crystal & symmetry & functional & bulk modulus K [GPa] \\
\hline
MgCdSi$_{2}$P$_{4}$ & I-4, no. 82 & LDA & 84 \\
HfZr$_{2}$Cu & P4/mmm, no. 123 & HSE06 & 106 \\
SrMgNBr & R-3m, no. 166 & PET-MAD-S 1.6+D3(BJ) (machine-learned potential) & 63 \\
Ga$_{2}$AlN$_{2}$P & P3m1, no. 156 & HSE06 & 143 \\
Sn$_{2}$CGe & Fmm2, no. 42 & SevenNet-0 (machine-learned potential) & 31 \\
La4Pt4SbP3 & Imm2 & MACE-MPA-0 (machine-learned potential) & 101 \\
Ba$_{4}$Au & Pm-3m, no. 221 & SevenNet-0 (machine-learned potential) & 21 \\
TaNi$_{5}$ & Cmmm, no. 65 & MACE-MPA-0 (machine-learned potential) & 212 \\
MgCd4Se4S & P1 & PBEsol & 53 \\
Nb$_{2}$CuC & R-3m, no. 166 & PBEsol & 189 \\
Hg$_{6}$S$_{4}$SeTe & P3m1, no. 156 & PBEsol & 54 \\
Ba$_{2}$AgSb & R3m, no. 160 & PET-OMat-S (machine-learned potential) & 16 \\
BaSr$_{2}$CaO$_{4}$ & Cmmm, no. 65 & MACE-MPA-0 (machine-learned potential) & 84 \\
L12-ordered Cu$_{3}$Ag & - & PBEsol & 152 \\
IrRh2Zn & I-4m2 & PBEsol & 266 \\
SrNiSeO$_{6}$ & P312, no. 149 & MACE-MPA-0 (machine-learned potential) & 103 \\